DFT results

- BaCaAsF(101) surface (space group P4/nmm), t_film = 8.4 Å: r2SCAN (remark: doubtful: the cells may differ in a second way, such as a distortion that only some of them made, so their differences needn't come from the stated change) E_vac − E_CBM 1.8 eV
- MgCd₃STe₃(11-20) surface (space group R3m), t_film = 11.2 Å: LDA E_vac − E_CBM 4.1 eV
- Cd₂ZnSe₃(11-20) surface (space group P3m1), t_film = 6.3 Å: HISS E_vac − E_CBM 3.7 eV
- CdZn₃S₂Se₂(010) surface (space group Cm), t_film = 9.9 Å: PBEsol E_vac − E_CBM 4.0 eV
- La₂LuScO₆(11-20) surface (space group P3m1), t_film = 7.4 Å: PBEsol E_vac − E_CBM 1.2 eV
- Ruddlesden-Popper Ba₂ZrO₄(100) surface, t_film = 8.3 Å: r2SCAN+D3(BJ)-ATM E_vac − E_CBM 0.7 eV
- ScCuSe₂(001) surface (space group C2/m), t_film = 11.7 Å: BEEF-vdW E_vac − E_CBM 4.1 eV
- Na₂Li₂CaBi₂(11-20) surface (space group R-3m), t_film = 4.9 Å: PBEsol E_vac − E_CBM 2.8 eV